DFT results

Task: estimate the GGA-PBE result for trigonal GeZr₂O₆ in P3̄m1 (lattice parameters set to HfZr₂O₆ values).
Answer: mean NN distance 2.154 Å and mean distance d_avg of the 8 nearest atoms from the Ge site 2.150 Å

Task: estimate the r²SCAN result for trigonal Al₃Ga₂BAs₆ in P3m1.
Answer: volume per atom 21.5 Å3/atom